DFT results

Task: estimate the SCAN+rVV10 result for Mo3S2Se4 in Cm (+0.75% biaxial strain in the (001) plane).
Answer: theoretical energy band gap 1.0 eV